Simulation summary

[r2SCAN meta-GGA] Ba3B2N4 [P212121]: theoretical band gap = 2.88 eV
[r2SCAN meta-GGA] hexagonal B₄NbTi [P6/mmm, #191]: cell volume per atom = 8.9 Å³ per atom